First-principles data

The nearest metal to an H on metal at interstitial H (charge -1) in amorphous In-Ga-Zn-O (In:Ga:Zn = 1:1:4) was studied in LAK ΔSCF on r2SCAN geometries (remark: not checked against measurements; a learned potential made the glass; some sites include a lasting rearrangement of the glass; most sites probably have a lower form), where its site-to-site variation (1σ) in the Zn 2p core-level shift across the 17 sites where the atom in question is Zn equals 0.20 eV.
Within r2SCAN ΔSCF, the metal atom (of those within 4 Å) whose 1s level changes most at an O vacancy (charge +2) in amorphous In-Ga-Zn-O (In:Ga:Zn = 3:2:1) (remark: not checked against measurements; a learned potential made the glass; most sites include a lasting rearrangement of the glass) is found to have a site-to-site variation (1σ) in the Zn 2p core-level shift across the 9 sites where the atom in question is Zn of 0.43 eV.